{"formula": "orthorhombic Si7C9", "sg": "Pmm2", "case": "at 1 GPa", "xc": "r2SCAN+rVV10", "largest C–ligand distance in the first coordination shell [Å]": 1.714, "ΔV/V_0 [%]": -2.523}
{"formula": "hexagonal NbB2", "case": "(0001) in-plane biaxial strain of -1.2%", "xc": "optB88-vdW", "minimum optical phonon frequency ω_min at the Γ point (imaginary modes negative) [1/cm]": 402.4}
{"formula": "B20 CoSi", "sg": "P213", "case": "(001) in-plane biaxial strain of +1%", "xc": "PBE", "mean atomic volume [Å³ per atom]": 11.0}
{"formula": "tetragonal FeCo2", "sg": "I4/mmm", "xc": "PBE", "net spin moment [μB/atom]": 1.90}
{"formula": "Zr2HfO6", "sg": "I4/mmm", "case": "at 1.5 GPa", "xc": "r2SCAN", "theoretical lowest direct bandgap [eV]": 4.175}
{"formula": "orthorhombic BaSrTi2O6", "sg": "Amm2", "case": "at 4 GPa", "xc": "PBEsol", "largest Sr–ligand distance in the first coordination shell [Å]": 2.820, "ΔV/V_0 [%]": -2.497}
{"formula": "Al4As3Sb", "sg": "Cm", "xc": "PBEsol", "harmonic mean of the directional hole effective masses [mₑ]": 0.222}
{"formula": "monoclinic YAlSi2O7", "sg": "C2", "xc": "MACE-MPA-0 (machine-learned potential)", "mean atomic volume [Å³ per atom]": 11.3}
{"formula": "tetragonal LaYAl2O6", "sg": "I-42m", "case": "(001) in-plane biaxial strain of -0.5%", "xc": "r2SCAN", "E_strained − E_unstrained [meV atom⁻¹]": 0.686, "average in-plane stress (tensile positive) [GPa]": -1.855}
{"formula": "hexagonal FeSe", "sg": "P63/mmc", "case": "(0001) in-plane biaxial strain of +1.5%", "xc": "LDA", "near-Fermi-level density of states (DOS, window half-width ≈ 0.2 eV) [states/eV per atom]": 1.174, "mean carrier speed at the Fermi energy [10⁵ m/s]": 2.898, "spin polarisation in the vicinity of the Fermi level [%]": -43.03, "largest local spin magnetic moment μ_spin [μB]": 2.170}
{"formula": "Ta2NbN3", "sg": "P-62m", "case": "at 4 GPa", "xc": "rSCAN", "Fermi-level density of states [states/eV per atom]": 0.103}
{"formula": "rhombohedral InGaZnO4", "sg": "R3m", "case": "[1-100] axis strained uniaxially by +0.75%", "experiment": "unstrained InGaZnO4 (R-3m): band gap = 3.5 eV (single crystal)", "xc": "AM05", "theoretical lowest direct bandgap [eV]": 1.151}
{"formula": "PbNiCl4", "sg": "C2/m", "xc": "rev-vdW-DF2", "net spin moment [μB/atom]": 0.33}
{"formula": "HfO2", "sg": "Pca21", "case": "-0.5% uniaxial strain along [100]", "experiment": "unstrained HfO2 (tetragonal, P42/nmc): density = 10010 kg/m³", "xc": "PBE", "a [Å]": 5.241, "b-axis lattice constant [Å]": 5.055, "c-axis lattice parameter [Å]": 5.083, "calculated density [g/cm^3]": 10.38, "average nearest-neighbor distance [Å]": 2.068, "shortest Hf–neighbor distance in the first coordination shell [Å]": 2.040}
{"formula": "cubic Li3Bi", "sg": "Fm-3m", "case": "(001) in-plane biaxial strain of +2.4%", "xc": "r2SCAN", "mean atomic volume [Å³ per atom]": 19.4}
{"formula": "orthorhombic TiSiO4", "sg": "Pnc2", "case": "(001) in-plane biaxial strain of -2%", "xc": "r2SCAN", "harmonic mean of the directional hole effective masses [mₑ]": 1.721}
{"formula": "hexagonal NbP", "sg": "P63/mmc", "case": "initial structure: NiAs type", "experiment": "NbP (β-NbP): density = 6.48 g/cm³", "xc": "PBEsol", "calculated density [g/cm^3]": 6.635, "average nearest-neighbor distance [Å]": 2.523, "a [Å]": 3.272, "c-axis lattice parameter [Å]": 6.689, "shortest Nb–X distance (X any atom) [Å]": 2.523}
{"formula": "B5P3As2", "sg": "R3m", "case": "+2% biaxial strain in the (0001) plane", "xc": "GFN1-xTB (tight binding)", "CBM effective mass [mₑ]": 0.45}
{"formula": "monoclinic Ga2GeSiO7", "sg": "Cm", "case": "in the unit cell of In2GeSiO7", "xc": "r2SCAN", "theoretical band-gap energy [eV]": 1.89}
{"formula": "anatase TiO2", "sg": "I41/amd", "case": "-3% biaxial strain in the (110) plane, other dimensions held", "xc": "PBEsol", "minimum optical phonon frequency ω_min at the Γ point (imaginary modes negative) [1/cm]": 121.1}
{"formula": "rhombohedral CoAgSi2As2", "sg": "R3m", "xc": "PBE", "near-Fermi-level density of states (DOS, window half-width ≈ 0.2 eV) [states/eV per atom]": 0.446}
{"formula": "monoclinic ZrSSe", "sg": "C2/m", "xc": "rev-vdW-DF2", "remark": "doubtful", "CBM effective mass [mₑ]": 0.46}
{"formula": "trigonal WMoS2Se2", "sg": "P-3m1", "xc": "r2SCAN+D3(BJ)", "CBM effective mass [mₑ]": 0.69}
{"formula": "trigonal Si3C2Ge", "sg": "P3m1", "xc": "PBE", "a [Å]": 3.208, "c-axis lattice parameter [Å]": 8.833, "calculated density [g/cm^3]": 3.816, "average nearest-neighbor distance [Å]": 1.986}
{"formula": "PtNiGe2", "sg": "Pmc21", "case": "+1.2% biaxial strain in the (001) plane", "xc": "PBE", "largest Ge–ligand distance in the first coordination shell [Å]": 2.980, "strain along the (001) plane normal [%]": -1.144}
{"formula": "MoCo3GeSi3", "sg": "R3", "xc": "PBEsol", "E_f [eV atom⁻¹]": -0.41}
{"formula": "monoclinic BiSb", "sg": "P21/m", "case": "[001] axis strained uniaxially by -3%", "xc": "PBE", "tension-positive uniaxial stress [GPa]": -2.241}
{"formula": "orthorhombic Si2GeO6", "sg": "C222", "case": "[100] axis strained uniaxially by +1%", "xc": "PBEsol", "CBM effective mass [mₑ]": 0.53}
{"formula": "hcp Cd", "case": "(0001) in-plane biaxial strain of -4.5%", "xc": "r2SCAN", "remark": "doubtful", "near-Fermi-level density of states (DOS, window half-width ≈ 0.2 eV) [states/eV per atom]": 0.236, "mean carrier speed at the Fermi energy [10⁵ m/s]": 14.14, "E_strained − E_unstrained [meV atom⁻¹]": 57.59}
{"formula": "hexagonal CuCd4Sb3", "sg": "P-6m2", "case": "at 1 GPa", "xc": "revPBE+D3", "near-Fermi-level density of states (DOS, window half-width ≈ 0.2 eV) [states/eV per atom]": 0.414}
{"formula": "Ga2TeSe", "case": "sheet, +1.5% uniaxial strain along a shortest lattice vector", "xc": "PBE", "remark": "without LO-TO splitting", "maximum zone-center phonon frequency (no LO-TO splitting) [1/cm]": 282}
{"formula": "tetragonal MgCdGe2P4", "sg": "I-4", "xc": "PET-OMat-S (machine-learned potential)", "mean atomic volume [Å³ per atom]": 22.8}